Simulation summary

formula  system  theory  remark  change in the cation's energy on relaxing from the neutral's geometry [eV]
gaseous Cu(OH)(Me-amd)  name: (N,N'-dimethylacetamidinato)(hydroxo)copper  ωB97M-V//ωB97X-D3(BJ)  a ground state's spin is unsure  -0.19